1. CdSc4Zr (P4/mmm): HISS computed E<sub>gap</sub> 0.00 eV
2. TeSeO6 (R-3), +2.4% uniaxial strain along [0001], other dimensions held: DFT-r2SCAN computed E<sub>gap</sub> 1.32 eV
3. trigonal Ta<sub>2</sub>MoWC<sub>2</sub> (P3m1): DFT-HSE06 computed E<sub>gap</sub> 0.00 eV
4. tetragonal Cu<sub>2</sub>InGaSe<sub>4</sub> (I-4): DFT-HSE06 computed E<sub>gap</sub> 2.21 eV
5. tetragonal Ti<sub>2</sub>As (I4/mmm): DFT-HSE06 computed E<sub>gap</sub> 0.00 eV
6. tetragonal Ta<sub>4</sub>C (I4<sub>1</sub>/amd): HSE03+SOC computed E<sub>gap</sub> 0.00 eV
7. KAsF6 (R-3): DFT-r2SCAN computed E<sub>gap</sub> 6.54 eV
8. hexagonal Cu<sub>6</sub>AuAl (P-6m2): rMS-RPBEl computed E<sub>gap</sub> 0.00 eV